DFT results

formula; space group; case; functional; remark; E_bind for Ba_Hf^{+1} + F_O^{+1} ⇌ (Ba_Hf-F_O)^{+2} (positive means attraction) [eV]
monoclinic HfO2; P21/c; Ba on Hf's site next to F on O's site; HSE06 hybrid DFT; "the host may rearrange around Ba_Hf–F_O(+2); a lower state of Ba_Hf–F_O(+2) may be missing; the host may rearrange around Ba_Hf(+1); a lower state of Ba_Hf(+1) may be missing"; 0.44